compound  symmetry  case  method  remark  result
a-HfO₂ with a surface OH coverage of 6.7 per nm²  -  reaction O-[C4H12NSi]* + Hf(MeCp)2Me2 → O-Hf(MeCp)2Me* + [C4H12NSi]Me (Hf(MeCp)2Me2 = dimethylbis(methylcyclopentadienyl)hafnium) at a full inhibitor layer of bis(dimethylamino)dimethylsilane (bound by SiMe2(NMe2)2 + H* → SiC4H12N* + C2H7N; 1.7 per nm²), less one molecule per cell,, 1.19 nm² slab cell, gas phase at 10 Pa  transition-state theory on rev-vdW-DF2//r²SCAN+rVV10  not checked against measurements; an unconfirmed saddle; one patch of a glass that a learned potential made; other bonds change too; with estimated vibrations  log10 of the surface reaction rate constant relative to the adsorbed state, k in s⁻¹, T = 250 °C -16.1
dissociation of adsorbed AlH₂I into adsorbed AlH₂ and I on the Al/Rh-terminated RhAl(110) surface  -  -  r²SCAN+rVV10//rev-vdW-DF2  this method puts whole depositions too far uphill; a bond is so stretched that an adsorbate may be little more than its pieces  energy of reaction with all species adsorbed separately -0.17 eV
polar orthorhombic (Pca21) ZrO2 with S on 3.12% of the anion sites  -  0 GPa, relaxed Zr₃₂O₆₂S₂ supercell, single domain, 1-axis on the long axis, 3-axis on the polarization vector as defined from cubic fluorite  r²SCAN+rVV10  not checked against measurements  d33 -3.4 pm/V; d31 -1.4 pm/V; d32 -3.8 pm/V; d15 -2.5 pm/V; d24 9.6 pm/V; effective d33,f of a film clamped by its substrate, along c -5.21 pm/V
amorphous Si3N4 with 4.3 F and 4.3 NH per nm²  -  O atom (in OH; bonded to H, and to Si of the surface; accepting an H bond from N) of reacted H2O (split into OH (on Si) and H (on N)), adsorbed at a surface density of 0.86 × 10¹⁴ per cm²  r²SCAN+rVV10  one small patch, and a learned potential made the glass; the surface is metastable, as it has a lower form; other products may be lower  d_O-H 0.96 Å; O–Si bond length to the surface 1.63 Å; hydrogen-bond distance to the H of the donor N–H group 2.04 Å; vertical position with respect to the top non-H surface atom prior to adsorption 0.0 Å
free pair of neutral helium and iodine atoms  -  ΔE = E_pair − ΣE_atom, lowest electronic state identified  scalar-relativistic CCSD(T)  not checked against measurements  interaction potential at an internuclear distance of 0.8 Å 62.76 eV; interaction potential at an internuclear distance of 0.9 Å 40.25 eV; interaction potential at an internuclear distance of 1 Å 26.55 eV; interaction potential at an internuclear distance of 1.1 Å 18.08 eV; interaction potential at an internuclear distance of 1.2 Å 12.63 eV; interaction potential at an internuclear distance of 1.3 Å 8.987 eV
low-density non-crystalline InGaZnO₄ (mass density 5.53 g/cm³)  -  H atom (neighbours Ga at 1.64 Å (which has 3 O), In at 2.11 Å (5 O); nearest O at 2.73 and 2.76 Å) at an O vacancy holding two H (charge 0; as two H on metals; the missing O was bonded to 3 In and 1 Ga; nearest metals Ga at 1.9 Å, In at 2.3 Å, In at 2.4 Å, In at 2.8 Å and In at 3.6 Å)  r²SCAN  such values missed their lab check, which had only other elements; a learned potential made the glass; includes a lasting rearrangement of the glass  electric quadrupole coupling constant C_Q of the ²H nucleus 0.062 MHz; asymmetry ηQ of the quadrupole coupling tensor 0.31
dissociation of adsorbed cyclo[CCH₂CH(O)CHCHCH] into cyclo[CCHCH(O)CHCHCH]* and H* on Mo(110)  -  -  harmonic transition-state theory on optB88-vdW//rev-vdW-DF2  the same calculation in rev-vdW-DF2 missed its lab check on barriers  log10(k1/s⁻¹), forward step, T = 200 °C 8.8; log10(k1/s⁻¹), forward step, T = 300 °C 9.6; log10(k1/s⁻¹), forward step, T = 400 °C 10.2; base-10 logarithm of the per-site reverse rate constant in s⁻¹ at 300 °C and unit coverages 6.2
O₂/Ru(0001) with 1.3 preadsorbed C6H5C2H5 per nm²  -  1.59 nm² cell, PhEt: ethylbenzene  rev-vdW-DF2  an adsorbed state may be short-lived  minimum adsorbate–surface O–Ru distance 1.98 Å; r(O–O) within the adsorbate 1.47 Å
clean Ge(001)-2×1  -  band of the scissor of SiH2 bonded to Ge and Si (mixed with the antisymmetric deformation of SiH3 bonded to Si; one mode per cell) at the reacting site after the step Si2H6(g) → Si2H5* + H* (at neighbouring atoms of two dimers in one row (bare Ge and bare Ge)), 2.6 nm² cell  r²SCAN+rVV10  not checked against measurements; this method's intensities are noisy on Si and Ge, and weak ones by twofold or more; the product may have lower forms  IIR per cell (E ⊥ surface) 2.2 km/mol
a-In–Ga–Zn–O with cation ratio In:Ga:Zn = 1:1:4  -  O atom (bonded to 1 In, 1 Ga and 2 Zn; 3.47 Å from the defect) at interstitial H (charge -1; as a hydroxyl; nearest metals Zn at 2.2 Å, Zn at 2.7 Å, In at 2.7 Å, Zn at 2.7 Å and Zn at 2.8 Å)  LAK on r²SCAN geometries  such values missed their lab check; a learned potential made the glass; it may ionize in a larger cell; metals trap two of the electrons, and in HSE06 such forms are almost never as stable as charge +1  ¹⁷O QCC (C_Q) 2.22 MHz
SiGe (F-43m) with P on 3.12% of the Ge sites (7.3×10²⁰ cm⁻³)  -  ordered alloy, periodic array of neutral dopants, at the undoped r2SCAN lattice, no spin-orbit coupling  LAK on r²SCAN geometries  not checked against measurements  doped-to-undoped band velocity ratio at the Fermi surface, corrected for supercell band folding 0.94; Bloch character of the unfolded band at the Fermi energy 85 %; P-projected weight of the band at EF 6.2 %; replaced-atom character of the undoped band at the Fermi surface 1.7 %
wurtzite GaN alloyed with Y at 16.7% of the cation sites  -  film orientation (0001), -2% biaxial strain, single quasi-random Ga₄₀Y₈N₄₈ supercell, lowest unconstrained path located for switching 48 formula units  r²SCAN+rVV10  -  volume per cation at the transition state 24.51 Å^3; c/a at the transition state 1.698; computed band gap Eg (at the transition state) 2.13 eV
C/W(110) (single adatom)  -  -  transition-state theory on r²SCAN+rVV10  this method missed its lab check on barriers  surface-diffusion hop rate per path, lowest-barrier direction, 25 °C 1.2e-06 s⁻¹; surface-diffusion hop rate per path, lowest-barrier direction, 100 °C 0.0076 s⁻¹; surface-diffusion hop rate per path, lowest-barrier direction, 250 °C 160 s⁻¹; surface-diffusion hop rate per path, lowest-barrier direction, 400 °C 40000 s⁻¹
Pd adatom on free-standing h-BN monolayer with one 90°-rotated bond (Stone-Wales defect)  -  at the transition state for crossing the sheet  r²SCAN+rVV10  the atom heals the defect  deformation energy of the sheet 1.55 eV
LaSi2  I41/amd  Si on La's site  PBEsol + dilute-defect thermodynamics with r²SCAN vibrations  not checked against measurements  base-10 logarithm of the equilibrium number of defects per lattice site at 400 °C in the stoichiometric compound -8.1; log10 of the equilibrium defect site fraction (per lattice site) at 400 °C, 0.2 at.% La excess -23.6; log10 of the equilibrium defect site fraction (per lattice site) at 400 °C, 0.2 at.% Si excess -2.7
interstitial fluorine in amorphous indium gallium zinc oxide (In:Ga:Zn = 1:2:1)  -  fluoride when the charge is -1, F bridging In, Zn and Zn at 2.12, 2.14 and 2.31 Å respectively, Fermi level at the CB minimum, chemical potential set by ½F₂  HISS  a learned potential made the glass; not checked against measurements; one site in one model  E_form, charge state -1 -3.89 eV